Computed values

SCAN run on Heusler TiPd₂Sn (remark: doubtful: it includes the strain energy of another functional's geometry) finished: formation energy per atom = -0.66 eV atom⁻¹
DFT-r2SCAN run on ZnAl₂SnAs₄ (I4̄2m, tetragonal) finished: formation energy per atom = -0.45 eV atom⁻¹
DFT-r2SCAN run on MoNb₃C₂N₂ (P3m1, trigonal) finished: formation energy per atom = -0.75 eV atom⁻¹
SevenNet-0 (machine-learned potential) run on MgAgZn₂ (P4/mmm, tetragonal) finished: formation energy per atom = -0.12 eV atom⁻¹